Calculated properties

| Compound | Space group | System | Functional | Remark | Density of states within about 0.4 eV of the Fermi energy [states/eV per atom] |
|---|---|---|---|---|---|
| NbS | P-3m1 | Mo substituting for Nb, 1 in 18 | r²SCAN | - | 0.609 |
| In5AlN2As4 | P3m1 | neutral In vacancy (site 4 of 5), 36-atom cell | HSE06 | - | 0.157 |
| monoclinic Ir4 Rh1 | C2/m | Pt_Rh, 1 of 6 replaced | HSE03 | - | 0.828 |
| orthorhombic Ni1 Pd1 Te1 | Pnma | - | r²SCAN | - | 0.492 |
| rhombohedral Ge1 Sc2 Te4 | R3m | P_Te (site 1 of 4), 25% P-doped | rev-vdW-DF2 | - | 0.294 |
| orthorhombic ordered Hf₀.₇₅Ti₀.₂₅C | Pmmm | Ti_Hf[0] (site 2 of 2), 32-atom simulation cell | r²SCAN | - | 0.130 |
| rhombohedral Al3 Pd4 Y1 | R3̄m | Ge_Al (7-fold site), 1 of 12 replaced | r2SCAN+SOC | - | 0.387 |
| Ca2Zn4Ga3Si | P-4m2 | - | HSE06 | doubtful | 0.257 |